Computed values

Formula & Symmetry & Case & Functional & Result \\
\hline
CSe2 & Pa-3, no. 205 & at 1.5 GPa & HSEsol & calculated minimum direct energy gap 2.943 eV; hole effective mass (harmonic mean over directions) 0.836 m_0 \\
Mg2Zn2STe3 & R3m & - & HSE06 hybrid DFT & calculated minimum direct energy gap 1.403 eV \\